Computed values

| compound | space group | theory | K0 [GPa] |
|---|---|---|---|
| Al4CoIr2 | P4/mmm | DFT-PBEsol | 179 |
| KTaO2 | R3m | DFT-PBEsol | 157 |
| Ru4VTi3 | P4/mmm | MACE-MPA-0 (machine-learned potential) | 240 |
| PdNi6Si4 | P3m1 | MACE-MPA-0 (machine-learned potential) | 163 |
| AlTiHf | P63/mmc | DFT-HSE06 | 120 |
| AgNi2InSb | P3m1 | PET-OMat-S (machine-learned potential) | 102 |
| V2WFe | Fm-3m | DFT-PBEsol | 256 |
| Zr2V2S7Se | Cm | MACE-MPA-0 (machine-learned potential) | 37 |